Simulation summary

## Ag3 Pd2 Sc3 (space group P-62m, #189)
DFT-r2SCAN results
L*: 79
CIELAB red-green coordinate a*: -1
b* value: 14
C* (CIELAB color): 14

## La1 Sn7 Y2 (space group Cmmm, #65)
DFT-r2SCAN results
L*: 85
CIELAB red-green coordinate a*: -1
b* value: 1
C* (CIELAB color): 1

## Ge5 Pt2 (space group C2/c, #15)
DFT-r2SCAN results
L*: 81
CIELAB red-green coordinate a*: 1
b* value: 1
C* (CIELAB color): 2

## Mg1 Sc2 Sn3 (space group C2/c, #15)
DFT-r2SCAN results
L*: 82
CIELAB red-green coordinate a*: 0.00
b* value: -1
C* (CIELAB color): 1